Calculated properties

ordered Mg0.75Zn0.25V4O9 [P1, #1] / r²SCAN+U (remark: the magnetic order is undecided) / net magnetic moment: 0.00 μB per atom
B6P [R-3m, #166] / DFT (r2SCAN) / net magnetic moment: 0.00 μB per atom
CsKSnBi [Pbcm] / r²SCAN+rVV10 / net magnetic moment: 0.00 μB per atom
Br2IPb [C2/m, #12] / optB86b-vdW / net magnetic moment: 0.00 μB per atom
Al7La24O48Sb [Cm, #8] / hybrid DFT (HSE06) / net magnetic moment: 0.00 μB per atom
GaNSc3 [Pm-3m, #221] / DFT (r2SCAN) / net magnetic moment: 0.00 μB per atom
NaSbF6 [Fm-3m] / r²SCAN+rVV10 / net magnetic moment: 0.00 μB per atom
InGaTe2 [P63mc] / DFT (r2SCAN) / net magnetic moment: 0.00 μB per atom
Ca3NiPd [P21/m, #11] / DFT (r2SCAN) / net magnetic moment: 0.00 μB per atom
wolframite-type MgO4W [P2/c, #13] / hybrid DFT (HSE06) / net magnetic moment: 0.00 μB per atom
Fe2Ni3 [Cmmm, #65] / DFT (r2SCAN) / net magnetic moment: 1.59 μB per atom [lab value: Fe0.4Ni0.6 (alloy, Fm-3m): saturation moment per atom 1.45 μB]
La2N2S [C2/c, #15] / hybrid DFT (HSE06) / net magnetic moment: 0.00 μB per atom
MgP2Sr2 [Cmc21, #36] / DFT (r2SCAN) / net magnetic moment: 0.00 μB per atom
ordered Ag2Te0.5Se0.5 [P21, #4] / DFT (r2SCAN) / net magnetic moment: 0.00 μB per atom
Pb7PdZr8O24 [Cm] / B3LYP (remark: the magnetic order is undecided) / net magnetic moment: 0.05 μB per atom
ZrTiSe4 [P2/m] / r²SCAN+rVV10 / net magnetic moment: 0.00 μB per atom
S2TeZn3 [Cc, #9] / DFT (r2SCAN) / net magnetic moment: 0.00 μB per atom
RbSc3S4 [P63/mmc] / r²SCAN+rVV10 / net magnetic moment: 0.00 μB per atom
TlInS2-III [P63/mmc] / r²SCAN+rVV10 / net magnetic moment: 0.00 μB per atom
Zr2Ni3 [Cmcm] / DFT (r2SCAN) / net magnetic moment: 0.00 μB per atom
CCa4N4 [Pnma, #62] / r²SCAN+rVV10 / net magnetic moment: 0.00 μB per atom
CuGa2Pd6 [P42/mnm, #136] / DFT (r2SCAN) / net magnetic moment: 0.00 μB per atom
LuO2Rb [R-3m, #166] / hybrid DFT (HSE06) / net magnetic moment: 0.00 μB per atom
Cu4NdSi2 [P42/mnm, #136] / DFT (r2SCAN) (remark: 4f moments left out) / net magnetic moment: 0.00 μB per atom